Calculated properties

1. chromium telluride (CrTe5) (space group Cmcm): rVV10 heat of formation 0.10 eV/atom
2. gallium aluminum nitride (Ga3AlN4) (space group Cm): r²SCAN heat of formation -0.93 eV/atom
3. La-Co-Ni compound La6Co2Ni (space group P-31m): LDA heat of formation -0.10 eV/atom
4. C7H4Cl2O (space group P21): rVV10 heat of formation -0.24 eV/atom